## quartz (SiO2) (space group P3_221), (0001)-oriented surface, slab thickness = 7.3 Å
DFT (PBEsol) results
ionization potential: 8.50 eV
experiment: SiO2 (amorphous): ionisation energy 9.4 eV

## GeSi3 (space group C2), (100)-oriented surface, 6.7 Å thick hydrogen-passivated film
DFT (PBE) results
ionization potential: 4.35 eV